Computed values

## TcTaSn₁₅Zr₇O₄₈ (P1, no. 1), (011) slab
DFT-r2SCAN results
surface energy: 1.17 J/m2

## Ga₂CuRh (P2₁, no. 4), (102̄) slab
r2SCAN+rVV10 results
surface energy: 1.70 J/m2

## Y4Pd3 (I-43d), (411) surface
DFT-r2SCAN results
surface energy: 1.18 J/m2

## Bi₃Zr (I4/mcm, no. 140), (001) slab
r2SCAN+D4 results
surface energy: 0.31 J/m2

## Ga₈Co₉Sb₂ (P4/mmm, no. 123), (001) slab
DFT-r2SCAN results
surface energy: 0.03 J/m2

## Th₃Cu₂S₇ (P6₃, no. 173), (101̄1) slab
DFT-r2SCAN results
remark: may be polar
surface energy: 0.83 J/m2

## Ga₅SbAs₄ (I4̄, no. 82), (120) slab
r2SCAN+rVV10 results
surface energy: 0.80 J/m2

## orthorhombic NiMnSi, (101) slab
DFT-r2SCAN results
surface energy: 1.91 J/m2